Computed values

Within DFT-LDA, a 2D form of SnCuO$_{2}$ [P4mm, tetragonal] (2-layer-thick film) (remark: doubtful) is found to have a work function of 4.9 eV.
Within PBE+D3(BJ), a 2D form of YSbI$_{6}$ [R3, rhombohedral] (1L nanosheet) is found to have an ionization potential of 6.2 eV.
When bulk Al2O3 (phase not stated) is measured, the band gap is 8.8 eV (approximate). Within HSE06@PBE, the (11$\bar{2}$0) alumina surface [R$\bar{3}$, rhombohedral] (4.8 Å thick) is found to have a calculated band gap of 5.1 eV.
Experiment gives SnS2 (P-3m1) a band gap of 2.22 eV (single crystal, n-type, grown by chlorine vapor transport). Within HSE06@PBE, the (001) tin disulfide surface [Fd$\bar{3}$m, cubic] (5.2 Å thick) is found to have a calculated band gap of 2.3 eV.